According to a mean-field microkinetic model on r2SCAN+rVV10//rev-vdW-DF2 (worse than guessing on published processes), thermal ALD of NiSi on Ni/Si-terminated NiSi(111) from NiCp(NO), then SiHCl3, then H2 (doses: 10 Pa for 2 s then 100 Pa for 10 s then 100 Pa for 10 s, with 5 s purges) (remark: this model missed its lab check; the model has no sink for the precursor's carbon, so any that stays limits growth; saturation is unsure, as dense layers rebuild the surface; self-limited growth, off the film's composition, with solid C favoured) has a net per-cycle Ni growth at 400 °C of 1.1 atoms/nm² and a net per-cycle Si growth at 400 °C of 0.00 atoms/nm². According to a mean-field microkinetic model on RPBE//rev-vdW-DF2 (worse than guessing on published processes), thermal ALD of NiSi2 on Si-terminated NiSi2(111) from Ni(Me-amd)2, then SiH3Cl (doses: 10 Pa for 2 s then 100 Pa for 10 s, with 5 s purges, Me-amd: N,N'-dimethylacetamidinate) (remark: this model missed its lab check; growth from the precursor alone may be false; the precursor already loosens a ligand as it lands; the model has no sink for the precursor's carbon, so any that stays limits growth; saturation is unsure, as dense layers rebuild the surface; no growth of NiSi2, with solid Si3N4 favoured; that may be false, as this functional puts deposition too far uphill) has a net per-cycle Ni growth at 100 °C of 0.00 atoms/nm² and a net per-cycle Si growth at 100 °C of 0.00 atoms/nm².